Calculated properties

A C atom (in C13H17HfO4; bonded to H, 2 C and Hf; C-C 1.41 to 1.42 Å, C-Hf 2.53 Å; one of 4 alike) of the adsorbed product of the step O-Hf(MeCp)2(OMe)* + O3 → O-Hf(MeCp)(OMe)(MeCpO3)* (earlier: Hf(MeCp)2Me(OMe) binds at O-H and loses Me as CH4) on α-cristobalite SiO2 (101) with silanol number αOH = 4.9 nm⁻² (single silanols) (adsorbed at a surface density of 0.61 × 10¹⁴ per cm²) was studied in r²SCAN ΔSCF on r²SCAN+rVV10 geometries (remark: not checked against measurements; the product may have lower forms), where its core-level C 1s binding-energy shift (relative to C bonded to H, 2 C and Hf in gaseous Hf(MeCp)2Me(OMe), a mean over 4 such atoms) equals 0.53 eV, its initial-state part of the C 1s shift (relative to C bonded to H, 2 C and Hf in gaseous Hf(MeCp)2Me(OMe), a mean over 4 such atoms) equals 1.03 eV and its final-state (screening) part of the C 1s shift (relative to C bonded to H, 2 C and Hf in gaseous Hf(MeCp)2Me(OMe), a mean over 4 such atoms) equals -0.50 eV. A C atom (in C8H25N4Sn; bonded to 3 H and N; 1.8 Å above the adsorbate-free surface's top heavy atom; one of 2 alike) of reacted Sn(NMe2)4 (turned into C8H25N4Sn (with H from the slab, on Hf and N)) on aminated monoclinic HfO2(001) (bridging NH2: 3.8 nm⁻², bridging OH: 3.8 nm⁻²) (adsorbed at a surface density of 0.95 × 10¹⁴ per cm²) was studied in r²SCAN ΔSCF on r²SCAN+rVV10 geometries (remark: not checked against measurements; the surface is metastable, as it has a lower form; other products may be lower), where its C 1s XPS peak shift in binding energy, referenced to the C site bonded to 3 H and N in the gas-phase TDMASn precursor equals -0.54 eV, its initial-state contribution to the C 1s core-level shift relative to C bonded to 3 H and N in gas-phase Sn(NMe2)4 equals 0.64 eV and its final-state contribution to the C 1s core-level shift vs. C bonded to 3 H and N in gas-phase Sn(NMe2)4 equals -1.18 eV.